RbBiSn2Cl8 in P-1; r²SCAN+rVV10; calculated E_g 2.96 eV